Q: What does PET-OMAD-S (machine-learned potential) give for Mg1 O2 S4 V2 (space group Cm, #8)?
A: The mean atomic volume is 18.8 Å³/atom.

Task: estimate the PET-OMAD-S (machine-learned potential) result for Nb3GaC2 (space group P63/mmc).
Answer: mean atomic volume 13.2 Å³/atom

Task: estimate the vdW-DF3-opt1 result for Cd3 Mg1 S2 Se2 (space group R3m, #160).
Answer: mean atomic volume 20.8 Å³/atom

Task: estimate the mBEEF result for the Y-Cu-Tl compound YCuTl5 (space group P4/mmm, #123).
Answer: mean atomic volume 25.0 Å³/atom

Task: estimate the r2SCAN+D3(BJ) result for Ge1 Se4 Sn1 (space group C2/m, #12).
Answer: mean atomic volume 24.6 Å³/atom

Q: What does PET-OMat-S (machine-learned potential) give for C1 Si6 Sn1 (space group P3m1, #156)?
A: The mean atomic volume is 19.4 Å³/atom.

Q: What does PET-OMat-S+D3(BJ) (machine-learned potential) give for SrCd2H6 (space group P-31m)?
A: The mean atomic volume is 13.8 Å³/atom.

Task: estimate the LAK result for As1 C1 Ti2 (space group P63/mmc, #194).
Answer: mean atomic volume 13.6 Å³/atom

Task: estimate the HSE06 hybrid DFT result for the Mg-Hf-In compound MgHf2In3 (space group P2/m, #10).
Answer: mean atomic volume 21.4 Å³/atom

Q: What does GGA-PBEsol give for the Ni-Ru-Co compound NiRu3Co4 (space group C222, #21)?
A: The mean atomic volume is 11.4 Å³/atom.

Task: estimate the optB88-vdW result for In3Al2As4Sb (space group R3m).
Answer: mean atomic volume 28.6 Å³/atom

Task: estimate the GGA-PBEsol result for the Sc-Ag-In compound ScAgIn (space group Amm2, #38).
Answer: mean atomic volume 20.2 Å³/atom